According to HISS, N_O defect near the interface between amorphous SiO2 and the amorphous InGaZnO4 beneath it (0.3 Å into the amorphous SiO2 from interface 1, at a site bonded to 1 In + 1 Si + 1 Zn) (remark: one site in one model; shallow levels aren't counted; includes a wider rearrangement of the stack; a more oxidized form may be more stable; its depth differs with its charge) has an equilibrium trap charge state with E_F at E_v of a-InGaZnO4 of 5 e and an equilibrium charge state at E_F = E_C in a-InGaZnO4 of -1 e.
According to TASK, C_O + F near the interface of amorphous Al2O3 on amorphous InGaZnO4 (6.3 Å into the amorphous InGaZnO4 from interface 2) (remark: one site in one model; shallow levels aren't counted; includes a wider rearrangement of the stack; its depth differs with its charge) has an equilibrium trap charge state with E_F at E_v of a-InGaZnO4 of 5 e.